We ran r2SCAN on Ca<sub>2</sub>Si<sub>6</sub>Sr [C2/m] and found that its bulk modulus B is 64 GPa.
We ran r2SCAN on Pd<sub>12</sub>TaZn<sub>3</sub> [P4/mmm] and found that its dip position in the reflection spectrum is 420 nm and its reflectivity at the dip wavelength is 52 %.
We ran r2SCAN on Sr2Mg12Sn7 [P-3] and found that its average partial charge on strontium by Bader partitioning is 1.41 e, its average partial charge on magnesium by Bader partitioning is 1.48 e and its average partial charge on tin by Bader partitioning is -2.93 e.
We ran r2SCAN on CsCu<sub>3</sub>Na<sub>2</sub>P<sub>2</sub> [R-3m] and found that its average volume per atom is 22.7 Å³/atom.